Computed values

1. RhAl (rhodium aluminide) in Pm-3m, No. 221, dissolved Li, chemical potentials bounded by the elemental phases or spontaneous vacancy formation, competing compounds not considered: optB86b-vdW on r2SCAN geometries (remark: the same calculation in r2SCAN missed its lab check; this route is in doubt) activation energy for Rh-vacancy-mediated diffusion at equilibrium under Rh-rich conditions, referenced to the most stable site 8.11 eV, equilibrium activation energy for diffusion by the Rh vacancy mechanism, relative to its most stable site (Al-rich limit) 3.27 eV
2. RhSi (rhodium monosilicide) in Pnma, No. 62, dissolved Y, chemical potentials bounded by the elemental phases or spontaneous vacancy formation, competing compounds not considered: PBEsol on r2SCAN geometries (remark: the same calculation in r2SCAN missed its lab check; may not be converged with the cell's size; this route is in doubt) activation energy for Rh-vacancy-mediated diffusion at equilibrium under Rh-rich conditions, referenced to the most stable site 6.20 eV, equilibrium activation energy for diffusion by the Rh vacancy mechanism, relative to its most stable site (Si-rich limit) 2.16 eV